Crystal & Symmetry & System & Functional & Remark & Result \\
\hline
Pd2In & C2/m & neutral Pd vacancy (next to 5 In and 7 Pd), 36-atom cell & GGA-PBEsol & - & electronic density of states near the Fermi level (within about 0.4 eV) 0.338 states/eV per atom \\
CoSi₄ & P3₁21 & Ni-on-Co substitution (Ni_Co), 1 out of 6 & HSE06 hybrid DFT & - & electronic density of states near the Fermi level (within about 0.4 eV) 0.175 states/eV per atom \\
CaAg₆Al₆ & C2/m & neutral Ca-on-Ag antisite (Ca_Ag) (site 1 of 3), supercell size: 26 atoms & r2SCAN+SOC & - & electronic density of states near the Fermi level (within about 0.4 eV) 0.251 states/eV per atom \\
Cu₄Sn & P4/nbm & - & HSE06 hybrid DFT & - & electronic density of states near the Fermi level (within about 0.4 eV) 0.214 states/eV per atom; highest zone-center phonon frequency of the computed cell 243.2 cm-1 \\
SrNiGa3 & I4mm & - & MS0 & - & electronic density of states near the Fermi level (within about 0.4 eV) 0.486 states/eV per atom \\
L12 VPd₃ & - & Mo-on-vanadium substitution (Mo_V), doped with 25% molybdenum & GGA-PBEsol & doubtful: the average over energy may be far from the value at the Fermi level itself, and can even change the other way & electronic density of states near the Fermi level (within about 0.4 eV) 0.988 states/eV per atom; near-EF spin polarization 72.00 % \\
Ba2NbMoO6 & Fm-3m & - & SCAN+rVV10 & - & electronic density of states near the Fermi level (within about 0.4 eV) 0.143 states/eV per atom; near-EF spin polarization 46.75 %; maximum atom-resolved spin moment 2.215 μB \\
Y6BiAs2S3 & P-1 & - & GGA-PBEsol & - & electronic density of states near the Fermi level (within about 0.4 eV) 0.339 states/eV per atom \\
Sc3Ir2CoSn3 & P-62m & - & vdW-DF-C09 & - & electronic density of states near the Fermi level (within about 0.4 eV) 0.586 states/eV per atom; near-EF spin polarization -3.18 %; maximum atom-resolved spin moment 0.108 μB \\
YZnIn₂ & P4/mmm & neutral Y-on-In antisite (Y_In), supercell size: 32 atoms & r2SCAN meta-GGA & - & electronic density of states near the Fermi level (within about 0.4 eV) 0.402 states/eV per atom \\
TiNb₄C₄ & I4/m & neutral Ti vacancy (V_Ti), supercell size: 36 atoms & r2SCAN+D3(BJ) & - & electronic density of states near the Fermi level (within about 0.4 eV) 0.317 states/eV per atom \\
Au₄Ag₄Sn & I4/mmm & neutral Ag vacancy (V_Ag), supercell size: 27 atoms & DFT-LDA & - & electronic density of states near the Fermi level (within about 0.4 eV) 0.294 states/eV per atom \\